{"compound": "the reaction Ru(Me-amd)2(CO)2* → Ru(Me-amd)2(CO)* + CO* on Ru(0001) precovered with 10.1 H per nm²", "system": "1.59 nm² cell, Me-amd: N,N'-dimethylacetamidinate", "method": "r2SCAN+rVV10//rev-vdW-DF2", "remark": "the same calculation in rev-vdW-DF2 missed its lab check on clean surfaces' barriers; the search may have missed a lower arrangement of the layer; the clean surface was searched harder than the layer", "energy of the transition state less that on the clean surface, both relative to the gas [eV]": 1.25}
{"compound": "dissociation of adsorbed H2O2 into adsorbed OOH and H on the Rh(111) surface precovered with 1.9 MeCp ligands per nm²", "system": "1.57 nm² surface supercell", "method": "optB88-vdW//rev-vdW-DF2", "remark": "the same calculation in rev-vdW-DF2 missed its lab check on clean surfaces' barriers; the clean surface's value is doubtful; the clean surface's cell may differ in width", "energy of the transition state less that on the clean surface, both relative to the gas [eV]": -0.08}
{"compound": "elementary step Si3H8* → SiH3SiH2SiH2* + H* on the Ni/Si-terminated NiSi(111) surface precovered by 1.9 acac nm⁻²", "system": "1.54 nm² cell, acac: acetylacetonate", "method": "r2SCAN+rVV10//rev-vdW-DF2", "remark": "the same calculation in rev-vdW-DF2 missed its lab check on clean surfaces' barriers; the clean surface's cell may differ in width; it binds differently on the clean surface", "energy of the transition state less that on the clean surface, both relative to the gas [eV]": 0.61}
{"compound": "reaction Ti(N(CH3)2)4* → Ti(CH3NCH2)(N(CH3)2)3* + H* on Si-terminated C54-TiSi2(111) precovered with 13.2 H per nm²", "system": "1.82 nm² surface supercell", "method": "rev-vdW-DF2", "remark": "this method missed its lab check on clean surfaces' barriers; the layer has a lower arrangement that the search missed; the surface itself rearranges; counts from the reactant's rearranged layer; the search may have missed a lower arrangement of the layer; may include a further rebuilding of the surface", "energy of the transition state less that on the clean surface, both relative to the gas [eV]": 0.19}